Calculations on Fe4Pd5Pt4 (space group I4/m, #87) with DFT-r2SCAN yield an elastic constant C11 of 272 GPa, an elastic constant C12 of 169 GPa, an elastic constant C13 of 172 GPa, an elastic constant C33 of 268 GPa, an elastic constant C44 of 96.7 GPa and an elastic constant C66 of 91.6 GPa.
Calculations on Sc3Al4 (space group Immm, #71) with DFT-r2SCAN yield an elastic constant C44 of 69.9 GPa, an elastic constant C55 of 48.8 GPa and an elastic constant C66 of 88.7 GPa.
Calculations on La4Mg7Ge6 (space group C2/m, #12) with DFT-r2SCAN yield an elastic constant C11 of 124 GPa, an elastic constant C12 of 33.7 GPa, an elastic constant C13 of 23.4 GPa, an elastic constant C22 of 123 GPa, an elastic constant C23 of 37.0 GPa and an elastic constant C33 of 116 GPa.
Calculations on Pb4MnSb6S14 (space group P2_1/c, #14) with DFT-r2SCAN yield an elastic constant C46 of -0.4 GPa.
With r2SCAN+U, we obtain for Ce2Si2O7 (space group P21/c) an elastic constant C44 of 50.4 GPa, an elastic constant C55 of 41.6 GPa, an elastic constant C66 of 15.9 GPa, an elastic constant C15 of -19.5 GPa, an elastic constant C25 of -3.0 GPa and an elastic constant C35 of -20.7 GPa.
Calculations on Zr3RhC (space group Cmcm, #63) with DFT-r2SCAN yield an elastic constant C44 of 32.9 GPa, an elastic constant C55 of 73.9 GPa and an elastic constant C66 of 76.7 GPa.
With DFT-r2SCAN, we obtain for InAlF6 (space group R-3, #148) an elastic constant C15 of -13.3 GPa.
With DFT-r2SCAN, we obtain for AuInZrS3 (space group Cmcm, #63) an elastic constant C44 of 23.1 GPa, an elastic constant C55 of 25.7 GPa and an elastic constant C66 of 30.6 GPa.
Calculations on Na4BaSi2Se6 (space group C2, #5) with r2SCAN+rVV10 yield an elastic constant C46 of 5.2 GPa.
Calculations on Zr4CSb2P (space group P-3m1) with DFT-r2SCAN yield an elastic constant C11 of 164 GPa, an elastic constant C12 of 101 GPa, an elastic constant C13 of 113 GPa, an elastic constant C33 of 213 GPa, an elastic constant C44 of 115 GPa and an elastic constant C14 of 11.8 GPa.
With DFT-r2SCAN, we obtain for FeGeS (space group P21/c) an elastic constant C11 of 238 GPa, an elastic constant C12 of 37.5 GPa, an elastic constant C13 of 95.0 GPa, an elastic constant C22 of 336 GPa, an elastic constant C23 of 67.8 GPa and an elastic constant C33 of 308 GPa.
Calculations on C4H10Cl3N2O2U (space group P-1, #2) with r2SCAN+rVV10 yield an elastic constant C24 of -0.9 GPa, an elastic constant C25 of 1.2 GPa, an elastic constant C26 of 2.5 GPa, an elastic constant C34 of -2.3 GPa, an elastic constant C35 of -0.8 GPa and an elastic constant C36 of 1.8 GPa.
Calculations on C5H7N3OS2 (space group P-1, #2) with r2SCAN+rVV10 yield an elastic constant C24 of 2.8 GPa, an elastic constant C25 of 3.7 GPa, an elastic constant C26 of 2.2 GPa, an elastic constant C34 of 11.0 GPa, an elastic constant C35 of -4.6 GPa and an elastic constant C36 of 4.5 GPa.
With r2SCAN+U, we obtain for MnSc2VO6 (space group P1, #1) an elastic constant C11 of 310 GPa, an elastic constant C12 of 154 GPa, an elastic constant C13 of 109 GPa, an elastic constant C22 of 282 GPa, an elastic constant C23 of 106 GPa and an elastic constant C33 of 242 GPa.
With DFT-r2SCAN, we obtain for Ti2NiAs (space group P2_1/m, #11) an elastic constant C11 of 301 GPa, an elastic constant C12 of 107 GPa, an elastic constant C13 of 95.0 GPa, an elastic constant C22 of 251 GPa, an elastic constant C23 of 136 GPa and an elastic constant C33 of 213 GPa.
Calculations on C15H15FN2OS (space group Cc, #9) with r2SCAN+rVV10 yield an elastic constant C11 of 18.3 GPa, an elastic constant C12 of 5.9 GPa, an elastic constant C13 of 4.9 GPa, an elastic constant C22 of 25.8 GPa, an elastic constant C23 of 5.1 GPa and an elastic constant C33 of 43.8 GPa.
Calculations on ScHf2ZrAs4 (space group P2/m) with DFT-r2SCAN yield an elastic constant C11 of 207 GPa, an elastic constant C12 of 62.9 GPa, an elastic constant C13 of 90.5 GPa, an elastic constant C22 of 207 GPa, an elastic constant C23 of 90.8 GPa and an elastic constant C33 of 180 GPa.
Calculations on Bi7O5F11 (space group C2) with DFT-r2SCAN yield an elastic constant C46 of 0.4 GPa.
Calculations on C15H8ClNO2 (space group P-1, #2) with r2SCAN+rVV10 yield an elastic constant C11 of 21.7 GPa, an elastic constant C12 of 7.4 GPa, an elastic constant C13 of 11.3 GPa, an elastic constant C22 of 18.9 GPa, an elastic constant C23 of 12.0 GPa and an elastic constant C33 of 22.4 GPa.
With DFT-r2SCAN, we obtain for Ti2NbGa (space group Cmcm, #63) an elastic constant C11 of 219 GPa, an elastic constant C12 of 90.5 GPa, an elastic constant C13 of 101 GPa, an elastic constant C22 of 239 GPa, an elastic constant C23 of 84.0 GPa and an elastic constant C33 of 238 GPa.
With DFT-r2SCAN, we obtain for Gd4Zr3O12 (space group P1, #1) an elastic constant C11 of 287 GPa, an elastic constant C12 of 134 GPa, an elastic constant C13 of 132 GPa, an elastic constant C22 of 268 GPa, an elastic constant C23 of 110 GPa and an elastic constant C33 of 236 GPa.
With DFT-r2SCAN, we obtain for ScMgZn2 (space group P63/mmc) an elastic constant C11 of 136 GPa, an elastic constant C12 of 47.9 GPa, an elastic constant C13 of 25.5 GPa, an elastic constant C33 of 178 GPa and an elastic constant C44 of 45.6 GPa.
With DFT-r2SCAN, we obtain for Y2PtGa (space group P2_1/m, #11) an elastic constant C44 of 48.8 GPa, an elastic constant C55 of 20.5 GPa, an elastic constant C66 of 50.0 GPa, an elastic constant C15 of -7.9 GPa, an elastic constant C25 of 2.8 GPa and an elastic constant C35 of 1.7 GPa.
With r2SCAN+rVV10, we obtain for SrCaMgP2 (space group Cmc2_1, #36) an elastic constant C11 of 121 GPa, an elastic constant C12 of 37.7 GPa, an elastic constant C13 of 28.8 GPa, an elastic constant C22 of 96.8 GPa, an elastic constant C23 of 35.2 GPa and an elastic constant C33 of 56.0 GPa.